Computed values

PBE+D3(BJ) predicts that rhombohedral Hf3 Te4 (R-3m, #166) has a mean density of states in a window of roughly ±0.2 eV centred on EF of 0.780 states/eV per atom.
PBE+D3(BJ) gives hexagonal Bi1 S4 V1 (P-6m2, #187) (+2.4% axial strain in the [11-20] direction) a mean density of states in a window of roughly ±0.2 eV centred on EF of 0.753 states/eV per atom, a degree of spin polarisation around EF of -16.58 %, a largest atomic spin magnetic moment of 0.852 μ_B, a strain energy of 3.112 meV/atom and a uniaxial tensile stress (negative in compression) of 1.628 GPa.
PBE+D3 predicts that MgSb2 (P21/m) has a mean density of states in a window of roughly ±0.2 eV centred on EF of 0.329 states/eV per atom.
LDA gives rock-salt HfN (Fm-3m) (on the lattice of HfC) a mean density of states in a window of roughly ±0.2 eV centred on EF of 0.322 states/eV per atom and a mean Fermi speed of 10.46 10⁵ m/s.
LDA gives hexagonal Yb (P6_3/mmc, #194) (remark: doubtful) a mean density of states in a window of roughly ±0.2 eV centred on EF of 0.819 states/eV per atom.
RPBE+SOC predicts that tetragonal Co2 Hf1 Si2 (I4/mmm, #139) has a mean density of states in a window of roughly ±0.2 eV centred on EF of 0.526 states/eV per atom.
r2SCAN predicts that WTi2VSi4 (Pmm2) (-2.25% biaxial strain in the (001) plane) has a mean density of states in a window of roughly ±0.2 eV centred on EF of 0.539 states/eV per atom.
PBE+D3(BJ) gives hexagonal Br1 In2 Sb1 (P-6m2, #187) a mean density of states in a window of roughly ±0.2 eV centred on EF of 0.444 states/eV per atom.
MS2 gives rhombohedral Cu4 Ru1 (R-3m, #166) (cell parameters taken from NiCu4) a mean density of states in a window of roughly ±0.2 eV centred on EF of 0.576 states/eV per atom.
rSCAN predicts that L12 Ni3Pt (Pm-3m) has a mean density of states in a window of roughly ±0.2 eV centred on EF of 1.264 states/eV per atom, a mean Fermi speed of 2.904 10⁵ m/s, a degree of spin polarisation around EF of -75.70 % and a largest atomic spin magnetic moment of 0.837 μ_B.
LDA predicts that hexagonal Cd3 In3 Y2 (P-6m2, #187) (cell parameters taken from Mg3Y2In3) has a mean density of states in a window of roughly ±0.2 eV centred on EF of 0.570 states/eV per atom.
PBE predicts that trigonal Ge2 Mg1 O5 W1 (P3m1, #156) (under 0.5 GPa) (remark: doubtful) has a mean density of states in a window of roughly ±0.2 eV centred on EF of 0.296 states/eV per atom.
WC gives trigonal Cu1 S2 Zn1 (P3m1, #156) (under biaxial strain of +3% in the (0001) plane, other dimensions fixed) a mean density of states in a window of roughly ±0.2 eV centred on EF of 0.507 states/eV per atom and a mean Fermi speed of 3.684 10⁵ m/s.
optB86b-vdW predicts that monoclinic Ge1 Pt2 Si1 (P2_1/m, #11) has a mean density of states in a window of roughly ±0.2 eV centred on EF of 0.256 states/eV per atom.
PBE predicts that Ni2GaAs (Pmc21) (+4.5% shear strain between [010] and [001]) has a mean density of states in a window of roughly ±0.2 eV centred on EF of 0.378 states/eV per atom, a strain energy of 7.907 meV/atom and a shearing stress (τ) of 4.075 GPa.
WC gives Cu3Au-type PdAu3 a mean density of states in a window of roughly ±0.2 eV centred on EF of 0.352 states/eV per atom and a mean Fermi speed of 9.056 10⁵ m/s.